Si30C10O55H30 supercell representing OSG (SiCOH) with 1 terminal methyl per 3 Si, reaction Si-CH3 + H2O → Si-OH + CH4 of one molecule with one Si-CH3 bond, attack on Si bonded to 3 O and 1 C, cleaving one 1.83 Å bond to C that carries 3 H and 1 Si, at 109°, 112° and 113° to that bond, site chosen for low product energy by r2SCAN+rVV10 (remark: this method missed its lab check on reaction energies; the glass is a bond-switching model) → change in Gibbs free energy for reaction plus byproduct release to the gas at 1 bar per gaseous species and 25 °C -1.39 eV, change in Gibbs free energy for reaction plus byproduct release to the gas at 1 bar per gaseous species and 400 °C -1.32 eV, change in Gibbs free energy for reaction plus byproduct release to the gas at 1 bar per gaseous species and 900 °C -1.22 eV
BCl3 adsorbed on the hydroxylated bixbyite Y2O3 (111) surface (3.1 bridging OH nm⁻²), adsorbed without dissociation, 0.52/nm² by r2SCAN+rVV10 → net QTAIM charge of the adsorbate -0.06 e, adsorption-induced vacuum level shift 0.77 eV
gaseous V(OH)4⁻, triplet, anion of: tetrahydroxovanadium by ωB97X-D3(BJ) → charge on the V atom from Hirshfeld population analysis (HPA) 0.36 e, Hirshfeld partial charge of each hydroxide ligand -0.34 e, Hirshfeld spin on V 1.81, Hirshfeld spin per OH ligand 0.05
structurally rearranged OH-functionalized amorphous InGaZnO4 surface following OH-to-F ligand exchange at 0.9 nm⁻², 1.16 nm² surface cell by RPBE//r2SCAN+rVV10 (remark: one patch of a glass that a learned potential made) → change in vacuum level on surface modification, aligned to the potential in the slab interior 0.06 eV
α-cristobalite SiO2(101) with 4.9 Q3 silanols (single Si-OH) per nm², reaction O-H* + InMe3 → O-InMe2* + CH4 (first ligand exchange), 1.63 nm² surface cell by RPBE//r2SCAN+rVV10 (remark: r2SCAN+rVV10 missed its lab check on barriers) → activation barrier relative to the adsorbed state 0.65 eV, ETS − E(separated reactants) 0.69 eV, reverse activation barrier measured from the adsorbed final state 1.74 eV, energetic span δE, max(Ej − Ei) with state j after state i, desorption included 0.69 eV
clean 2×1-reconstructed Si(001) surface, band of the umbrella of SiH3 bonded to Ge (one mode per cell) at the reacting site after the step SiH4(g) → SiH3* + H* (at neighbouring atoms of two dimers in one row (bare Ge and bare Ge)), cell area 2.4 nm² by DFT-PBEsol (remark: not checked against measurements; the product may have lower forms; rough, from few k-points) → IR intensity per cell summed over both in-plane directions 89 km/mol
wet-etch step in which liquid water breaks the Si-H bond of the silicon model cluster SiH(SiH3)2-H, associative reaction in pure water with 3 more waters included explicitly by PBE0-D3(BJ)/SMD//B3LYP-D4 (remark: this method missed its lab check) → Δ‡G at 25 °C (greatest increase from the reactants or any preceding local minimum) 118.0 kJ/mol, log10(k_Eyring/s⁻¹) per bond at 25 °C in pure water -7.9
gaseous WBr, name: tungsten monobromide by ωB97M-V//ωB97X-D3(BJ) → energy of the relaxed cation relative to the cation at the neutral geometry -0.15 eV
aqueous cleavage of the Ge-O bond of Ge(OH)2F-OSiH3 (a cluster model of SiGe's oxide) by H2O2 (keeping its O-O bond), 1 M etchant, 3 more waters treated explicitly, associative channel by PBE0-D3(BJ)/SMD//B3LYP-D4 (remark: this method missed its lab check) → Gibbs energy change ΔG for forming the prereaction complex from the separated reactants at 25 °C 16.3 kJ/mol, Gibbs energy of activation for TS1 measured from the separated reactants (Ge-O formation and H transfer, 25 °C) 32.4 kJ/mol, free-energy difference at 25 °C (first intermediate, an adduct, minus separated reactants) 23.9 kJ/mol, G_rel of the 2nd TS (H transfer, 25 °C, reference: reactants at infinite separation) 39.3 kJ/mol, Gibbs free energy of the second intermediate (adduct) relative to the separated reactants at 25 °C 39.4 kJ/mol, ΔG(separated reactants → Ge-O cleavage TS3) at 25 °C 49.5 kJ/mol
Ir (iridium) in Fm-3m, cubic, Ir-site Bi at the (111) ISF by DFT (r2SCAN) → Bader charge of Bi at the site nearest the fault plane 0.93 e, shortest interatomic distance from Bi at the site adjacent to the fault plane (closest site) 2.792 Å, bismuth Bader net charge away from the fault (bulk-like site) 0.94 e, Bi nearest-neighbour distance far from the fault plane 2.78 Å, relaxation volume Ω_rel in the bulk-like region distant from the fault 8.4 Å^3
clean (110) surface of molybdenum, reaction [C4H9O3P]H* + Ru(EtCp)2 → [C4H9O3P]Ru(EtCp)* + EtCpH (Ru(EtCp)2 = bis(ethylcyclopentadienyl)ruthenium) at a full inhibitor layer of butylphosphonic acid (bound by BuPO3H2 → PC4H10O3* + ½ H2; 5.9 per nm²), less one molecule per cell,, surface cell area 1.54 nm², p = 10 Pa by transition-state theory on optB88-vdW//r2SCAN+rVV10 (remark: not checked against measurements; from a constrained structure, not a true saddle; the final products' energy is unknown; the reference layer relaxed to a lower form; with estimated vibrations) → base-10 logarithm of the per-site net rate in s⁻¹ at 150 °C, assuming no competing reactions -69.9, base-10 logarithm of the per-site net rate in s⁻¹ at 250 °C, assuming no competing reactions -56.8, base-10 logarithm of the per-site net rate in s⁻¹ at 350 °C, assuming no competing reactions -47.9
gaseous HfCl3(Me-amd)⁻, doublet, anion of: trichloro(N,N'-dimethylacetamidinato)hafnium by ωB97X-D3(BJ) → maximum bond angle θ(Cl-Hf-N) 145 degrees, bond angle ∠(N–Hf–N) 65 degrees
vapor-phase conversion of SiF4 and Al(C2H5)3 into SiF3CH2CH3 and Al(C2H5)2F by exchange of ligands by PBE0-D3(BJ)//ωB97X-D3(BJ) (remark: not checked against measurements) → ΔH of reaction at 298 K -76.8 kJ/mol
amorphous In-Ga-Zn oxide (In:Ga:Zn = 5:1:6), O atom (bonded to 2 In and 2 Zn; 3.73 Å from the defect) at interstitial H (charge +1; as a hydroxyl; nearest metals Zn at 2.4 Å, Zn at 2.4 Å, In at 2.5 Å, Zn at 2.8 Å and In at 2.9 Å) by DFT (r2SCAN) (remark: such values missed their lab check; a learned potential made the glass) → ¹⁷O quadrupole coupling constant (C_Q) 3.07 MHz, EFG asymmetry parameter η 0.59
wurtzite Al0.67Sc0.33N(0001) film sandwiched between two Al(111) electrodes under short-circuit boundary conditions, 8 cation planes thick, ordered alloy with zigzag chains of the rarer cation, fcc Al strained to fit the film, abrupt single-domain model, with 2/3 N added for each outermost cation at its top interface by LDA on r2SCAN+rVV10 geometries (remark: not checked against measurements; an electrode reconstructed) → ΦBn(P↑) − ΦBn(P↓), averaged over both interfaces -0.02 eV, ΔE (Pup state minus P_down state) -0.14 J m⁻²
RuOF on N-precovered Ru(0001) (5.9 N/nm²), surface cell area 1.02 nm² by optB88-vdW//rev-vdW-DF2 (remark: the same calculation in rev-vdW-DF2 missed its lab check on clean surfaces) → surface binding energy of the adsorbate, Eb (negative if bound) -3.87 eV, shift in adsorption energy vs. the clean surface (positive if weaker) 1.03 eV
initially unpassivated InP(110) with chlorine adsorbed to an areal density of 2.7 atoms/nm², reaction HCl(g) → Cl(surface) + 1/2 H2(g), 1.47 nm² surface cell by HSE06//r2SCAN+rVV10 (remark: r2SCAN+rVV10 missed its lab check on metals; a rebuilt layer, which a real surface needn't reach) → average reaction energy from zero to this coverage -0.65 eV
(Lu, Ta)-codoped t-Hf0.5Zr0.5O2 (P42/nmc) with dopants on 3.12% and 3.12% of cation sites, respectively, zero external stress, random alloy modelled by one Hf15Zr15LuTaO64 SQS by DFT-PBEsol (remark: not checked against measurements) → orientationally averaged ε∞ 5.38
ZnO(10-10) (wurtzite, P6_3mc, bare surface), reaction Zn(HCOO)* + HCOOH(g) → Zn(HCOO)2* + H* (on O) at a top Zn atom (originally bonded to 3 O), 1.34 nm² surface cell by RPBE//r2SCAN+rVV10 (remark: not checked against measurements; a state may be metastable) → reaction energy for uptake of the ligand -0.73 eV
F substituting for O in amorphous SiO2 sandwiched between Pt(111) electrodes, N = 9.9×10¹³ cm⁻², 2.2 Å from the electrode's outermost plane at interface 1, site with 2 Pt and 1 Si bonds by DFT (r2SCAN) (remark: one site in one model; includes a wider rearrangement of the stack; only its sign was checked against measurements) → ΔΦB,n (> 0 when the effective work function increases) -0.17 eV
N(CH3)3 loss from AlH3(N(CH3)3)* to give AlH3* + N(CH3)3* on Al3Ti(110) (Al-terminated) by harmonic transition-state theory on rev-vdW-DF2 (remark: this method missed its lab check on barriers) → log10 kf(200 °C) in s⁻¹ 7.4, log10 kf(300 °C) in s⁻¹ 8.5, log10 kf(400 °C) in s⁻¹ 9.2, log10 of the reverse rate constant in s⁻¹ at 300 °C, per site at unit coverages 6.9, log10 of the reaction probability per gas-surface collision at 300 °C 0.0
reaction Ti(N(CH3)2)3(Cp)* → Ti(N(CH3)2)2(Cp)* + N(CH3)2* on Si-terminated C49-TiSi2(021) (axes a < c < b) by optB88-vdW//rev-vdW-DF2 (remark: this method puts whole depositions too far uphill) → reaction energy with each species adsorbed separately -1.37 eV
zircon-type hafnium orthosilicate, V_O–F_O complex, lowest formation energy configuration for each q by DD-r2SCAN (remark: not checked against measurements) → minimum eigenvalue of the elastic dipole tensor P(q = +3), electron chemical potential at the VBM (positive for a defect that expands the host) 1.8 eV, median eigenvalue of Pij for q = +3 and EF = Ev (positive = lattice expansion) 4.4 eV, most positive principal value of the elastic dipole tensor for charge state +3, Fermi level pinned at the VBM (positive for an expansive defect) 16.4 eV
bare TiN(100) surface, HfCl4 adsorbed on a full inhibitor layer of 3-hexyne (bound by hexyne → C6H9* + ½ H2; 2.8 per nm²), less one molecule per cell,, 1.78 nm² supercell by rev-vdW-DF2//r2SCAN+rVV10 (remark: not checked against measurements; its electronic state is in doubt) → molecular adsorption energy, E(surface + molecule) − E(surface) − E(molecule) -1.63 eV
adsorbed methanol on the bare (110) surface of tantalum, coverage 0.81 per nm², reacted: split into CH3O (on Ta) and H (on Ta), 1 O-H bond opened by vdW-DF2 (remark: the same calculation in r2SCAN+rVV10 missed its lab check; other products may be lower) → E_ads for reactive adsorption from the gas phase (negative if exothermic) -3.02 eV
clean (111) surface of copper, reaction HfCl4 → HfCl3* + Cl* at a full inhibitor layer of acetylacetone (enol) (bound by Hacac → C5H7O2* + ½ H2; 2.7 per nm²), surface cell area 1.48 nm², p = 10 Pa by transition-state theory on rev-vdW-DF2//r2SCAN+rVV10 (remark: not checked against measurements; the inhibitors move aside, over an unknown barrier; with estimated vibrations) → Arrhenius activation energy at 250 °C, relative to the adsorbed state 0.26 eV, log10 k_fwd (k_fwd in s⁻¹, adsorbed reactant) at 250 °C 10.6, base-10 logarithm of the reverse rate coefficient in s⁻¹ at 250 °C 5.0, log10 of the reactive uptake coefficient at 250 °C 0.0
O interstitial in an amorphous Ga-Zn mixed oxide (Ga:Zn = 1:5 by moles of metal), at a site where it rests at charge 0 as a peroxide ion, with O bonded to Ga at 1.93 Å, Zn at 2.03 Å, Zn at 2.18 Å, and O bonded to Zn at 2.07 Å, Ga at 2.25 Å by HSE06 (relaxed in HSE06) (remark: a learned potential made the glass; not checked against measurements, and a related check on crystals missed; one site in one model) → effective U parameter (correlation energy) -0.06 eV
amorphous In-Zn oxide (In:Zn = 1:3), O atom (of those within 4 Å) whose 1s level changes most at an O vacancy (charge +2) by LAK with a full core hole on r2SCAN geometries (remark: such values missed their lab check; a learned potential made the glass; some sites include a lasting rearrangement of the glass) → ΔE_onset at the O K absorption edge (same atom, with defect minus without), mean over the 4 sites with 2 In + 2 Zn coordination -0.20 eV, ΔE_onset at the O K absorption edge (same atom, with defect minus without), mean over the 6 sites with 1 In + 3 Zn coordination 0.05 eV, shift of the onset of the O K-edge absorption (relative to the same atom without the defect, mean over the 3 sites where it's bonded to 4 Zn) -0.51 eV, O K-edge XAS center-of-mass shift vs. the same atom with no defect (avg. of 16 sites) -0.06 eV, O K-edge XAS center-of-mass shift relative to the same atom with no defect (bottom of the range over 16 sites) -0.38 eV, shift in the centre of gravity of the O K-edge absorption with respect to the same atom in the absence of the defect, maximum across 16 sites 0.30 eV
the gas-phase dissociative ionization e⁻ + SiPh(OMe)3 → Si(OMe)3 + Ph⁺ + 2 e⁻ by r2SCAN-D4//ωB97X-D3(BJ) (remark: not checked against measurements) → Eth (thermochemical, 0 K) 12.45 eV
GaN (gallium(III) nitride), H_i–P_N complex, charge 0, spin 1/2, about Cs symmetry, nucleus: Ga with 3 N at 1.93 Å and 1 P at 2.22 Å, 2.51 Å from the atom with the most spin, mean of 2 alike by hybrid DFT (HSE06) (remark: this charge is never the stable one) → CQ(⁶⁹Ga) 4.77 MHz, EFG asymmetry parameter η 0.37, ∫(ρ↑ − ρ↓) dV over the atom's Voronoi cell 0.018 electrons, spin-up minus spin-down s occupation in the atom's PAW sphere 0.006 electrons, local p-channel spin population (PAW-sphere projection) 0.011 electrons
amorphous indium gallium zinc oxide with an atomic ratio of In:Ga:Zn = 2:3:1, Ga atom (with a share of the trapped electrons; neighbours O at 1.89, 1.90 and 1.93 Å; nearest metal In at 2.60 Å; 2.55 Å from the defect) at interstitial H (charge -1; as a hydroxyl; nearest metals Ga at 2.5 Å, In at 2.5 Å, Ga at 2.6 Å, Ga at 3.0 Å and Ga at 3.0 Å) by LAK on r2SCAN geometries (remark: such values missed their lab check; a learned potential made the glass; it may ionize in a larger cell; metals trap two of the electrons, and in HSE06 such forms are almost never as stable as charge +1) → ⁷¹Ga quadrupolar coupling constant C_Q 28.5 MHz, EFG asymmetry parameter η 0.19
otherwise hydrogen-terminated 4H-SiC(000-1) surface with steps one bilayer high, reaction SiH3CH3(g) → SiH2CH3* + H* (dissociative adsorption) at two neighbouring atoms of a step's edge (bare Si and bare Si), 2.62 nm² surface cell by r2SCAN+rVV10 (remark: a structure isn't fully relaxed; its electronic state is in doubt) → change in the transition-state energy on including ZPE, versus separated reactants -0.01 eV, zero-point correction to E_ads before reaction 0.02 eV, change in the product's energy relative to the separated reactants on including ZPE 0.09 eV